First-principles data

MoSiO4 (space group Cmmm) was studied in GGA-PBE (remark: without LO-TO splitting), where its highest phonon wavenumber at q = 0 (without LO–TO splitting) equals 851 cm⁻¹.
Al6P2As3Sb (space group Cm) was studied in GGA-PBE (remark: without LO-TO splitting), where its highest phonon wavenumber at q = 0 (without LO–TO splitting) equals 397 cm⁻¹.
Within PET-OMat-S (machine-learned potential), GdScSi2 (space group Amm2) (remark: without LO-TO splitting) is found to have a highest phonon wavenumber at q = 0 (without LO–TO splitting) of 351 cm⁻¹.
Li5Bi (space group R32) was studied in GGA-PBE (remark: without LO-TO splitting), where its highest phonon wavenumber at q = 0 (without LO–TO splitting) equals 334 cm⁻¹.
Within LDA, HfZrN2 (space group P-6m2) (remark: without LO-TO splitting) is found to have a highest phonon wavenumber at q = 0 (without LO–TO splitting) of 673 cm⁻¹.
LaCeO2Te (space group I4mm) was studied in MACE-MPA-0 (machine-learned potential) (remark: without LO-TO splitting), where its highest phonon wavenumber at q = 0 (without LO–TO splitting) equals 378 cm⁻¹.
Within PET-OMat-S (machine-learned potential), MnRuP2 (space group P2_1/m) (remark: without LO-TO splitting) is found to have a highest phonon wavenumber at q = 0 (without LO–TO splitting) of 426 cm⁻¹.
CdHgZn2S4 (space group Cm) was studied in PET-MAD-S 1.6 (machine-learned potential) (remark: without LO-TO splitting), where its highest phonon wavenumber at q = 0 (without LO–TO splitting) equals 327 cm⁻¹.